crystal & space group & system & functional & Ge nearest-neighbour distance at the dislocation core (q = -1) [Å] & Löwdin Q(Ge), core site, charge state -1 [e] & distance from the dislocation core center to the most stable site, q = -1 [Å] & Voronoi excess volume, before segregation, of its most favourable core site at charge -1 [%] \\
\hline
gallium monoarsenide (GaAs) & F$\bar{4}$3m & germanium on the gallium sublattice at the Ga core of an undissociated 60° perfect dislocation, Burgers vector 1/2⟨110⟩, line along ⟨110⟩, glide plane (111), core structure: glide set, with a 5/7 ring and a single period, one defect per 16.0 Å of line & DFT (r2SCAN) & 2.42 & 0.03 & 1.0 & 16.6 \\